Ru2FeV [No. 225]
functional: r2SCAN meta-GGA
maximum local magnetic moment: 3.37 μ_B
magnetization: 1.03 T
absolute DOS spin polarization at EF: 25 %
E(lowest non-FM order) − E(FM): 4.5 meV per magnetic atom

Li3FeF6 [R-3]
functional: r2SCAN meta-GGA
maximum local magnetic moment: 4.02 μ_B
magnetization: 0.00 T
E(lowest non-FM order) − E(FM): -1 meV per magnetic atom

FeMgS2 [No. 166]
functional: r2SCAN meta-GGA
maximum local magnetic moment: 3.45 μ_B
magnetization: 0.00 T
E(lowest non-FM order) − E(FM): -64 meV per magnetic atom

Ga8CoV [No. 227]
functional: r2SCAN meta-GGA
maximum local magnetic moment: 1.06 μ_B
magnetization: 0.11 T
absolute DOS spin polarization at EF: 54 %
E(lowest non-FM order) − E(FM): 88 meV per magnetic atom